{"formula": "Ta4RuNi", "sg": "I422", "case": "(100) surface, 9.4 Å film", "xc": "PBE", "calculated band gap [eV]": 0.00}